formula, space group, system, method, remark, result
wurtzite AlN, P63mc, "Al on N's site, charge 0, spin 1, about C3v symmetry, nucleus: N with 4 Al at 1.86 to 1.92 Å, 3.4 Å from the atom with the most spin, mean of 3 alike", HSE06, -, ¹⁴N principal hyperfine coupling constant (smallest in magnitude) 1.29 MHz; principal component of A(¹⁴N) with the second-largest magnitude 1.38 MHz; ¹⁴N hyperfine A-tensor eigenvalue with the largest absolute value 2.99 MHz; core-polarization correction to the ¹⁴N Fermi-contact hyperfine coupling -0.43 MHz
low-density amorphous structure of InGaZnO4 at 5.53 grams per cubic centimetre, -, "Zn atom (bonded to 4 O at 1.94 to 2.02 Å) (the lower in coupling of 2 such), no defects, quench #7", HSE06 on r2SCAN geometries, such values missed their lab check; a learned potential made the glass, nuclear quadrupole coupling constant C_Q of ⁶⁷Zn 13.8 MHz